Compound	Space group	System	Theory	Remark	Result	observed
Ag2Y	I4/mmm, #139	(100) facet, 9.1 Å thin film	LDA	-	surface energy 1.59 J/m²	-
MnNi3O4	P2/m, #10	Al substitutional on Mn, 1 out of 4	PBEsol	-	lattice constant a 2.970 Å; lattice constant b 5.852 Å; lattice constant c 4.150 Å; mean distance from the doped site to its 6 nearest neighbours 1.931 Å; change in volume per atom -0.760 %	-
B2 KCl	Pm-3m	(110) surface, 8.1 Å film	PET-OMat-S (machine-learned potential)	-	surface energy 0.18 J/m²	KCl (Fm-3m): mean surface energy 0.11 J/m² (298 K)
ordered AlSe0.5S0.5	Pmn2_1, #31	(100) facet, 9.4 Å thin film	r2SCAN	-	ionization potential 5.38 eV	-
ordered Ga0.75Al0.25N	Cmmm, #65	C substitutional on N (next to 1 Al and 5 Ga), 25% C doping	PBE	-	calculated gap between filled and empty levels 0.000 eV	-
chalcopyrite ZnGeAs2	I-42d	(110) surface, 7.9 Å film	PBE	-	ionization potential 4.88 eV	-
TiSe (titanium monoselenide)	Pnma, #62	-	PBEsol	doubtful: the cells may differ in a second way, such as a distortion that only some of them made, so their differences needn't come from the stated change	density of states within about 0.2 eV of the Fermi level 0.543 states/eV per atom	-
CHf3NZr	Amm2, #38	-	PBEsol	-	volume 15.7 Å³ per atom	-
InS (indium monosulfide)	P6_3/mmc, #194	Pb substitutional on In, 1 out of 16	PBE+D3(BJ)	-	lattice constant a 3.892 Å; lattice constant c 16.22 Å; mean distance from the doped site to its 4 nearest neighbours 2.768 Å; change in volume per atom 1.417 %	-
2H-SSeW	P6_3mc, #186	2D sheet, N = 4 layers	LDA	doubtful	work function 3.63 eV	-
ordered Hf2Ge0.5Si0.5N4	C2/m, #12	-	SevenNet-l3i5 (machine-learned potential)	-	elastic Debye temperature 406.8 K	-
Br2ClF7Na8Tl2	Pm, #6	-	PET-MAD-S 1.6 (machine-learned potential)	-	energy of formation -2.37 eV per atom	-